First-principles data

## hexagonal Ta5Al3B [#193]
r²SCAN results
magnetic moment: 0.00 Bohr magnetons per atom

## K2NiCl6 [P63mc]
r2SCAN+rVV10 results
magnetic moment: 0.00 Bohr magnetons per atom

## rhombohedral Cd2VCl6 [#148]
GGA-PBE results
magnetic moment: 0.00 Bohr magnetons per atom

## hexagonal ReFeP [#189]
r²SCAN results
magnetic moment: 0.00 Bohr magnetons per atom

## RaBa(CO3)2 [R3m]
r²SCAN results
magnetic moment: 0.00 Bohr magnetons per atom

## trigonal Ba2ScNbO6 [#164]
r²SCAN results
magnetic moment: 0.00 Bohr magnetons per atom

## rhombohedral TlSbO3 [#148]
r²SCAN results
magnetic moment: 0.00 Bohr magnetons per atom

## LuCuP2Se6 [P31c]
r2SCAN+rVV10 results
magnetic moment: 0.00 Bohr magnetons per atom

## orthorhombic Li3CrMnP2 [#25]
r²SCAN results
magnetic moment: 0.00 Bohr magnetons per atom

## tetragonal CsFe2P2 [#139]
r²SCAN results
magnetic moment: 0.00 Bohr magnetons per atom

## tetragonal LiFeO2 (lithium iron(III) oxide) [#122]
PBE+U results
magnetic moment: 0.00 Bohr magnetons per atom

## cubic Li2MgZn [#216]
GGA-PBE results
magnetic moment: 0.00 Bohr magnetons per atom

## Na3Mn2CrO6 [C2/m]
r2SCAN+U+rVV10 results
magnetic moment: 0.00 Bohr magnetons per atom

## hexagonal ZrMoP [#189]
GGA-PBE results
magnetic moment: 0.00 Bohr magnetons per atom

## monoclinic La2Y2Sc2O9 [#12]
GGA-PBE results
magnetic moment: 0.00 Bohr magnetons per atom

## hexagonal SrAs [#189]
GGA-PBE results
magnetic moment: 0.00 Bohr magnetons per atom

## La3NbS6 [R-3c]
r2SCAN+rVV10 results
magnetic moment: 0.00 Bohr magnetons per atom

## orthorhombic LiCoN [#62]
r2SCAN+rVV10 results
magnetic moment: 0.00 Bohr magnetons per atom

## cubic Ca2GeO4 (calcium orthogermanate) [#227]
r2SCAN+U results
magnetic moment: 0.00 Bohr magnetons per atom

## cubic Rb2CoPdF6 [#225]
r2SCAN+U results
magnetic moment: 0.50 Bohr magnetons per atom

## MoBeB [P63/mmc]
r²SCAN results
magnetic moment: 0.00 Bohr magnetons per atom

## tetragonal Mn7Pd9 [#139]
r²SCAN results
magnetic moment: 0.28 Bohr magnetons per atom

## rhombohedral LuTiO3 [#155]
r²SCAN results
magnetic moment: 0.00 Bohr magnetons per atom

## orthorhombic KMnFeF6 [#47]
r2SCAN+rVV10 results
magnetic moment: 0.00 Bohr magnetons per atom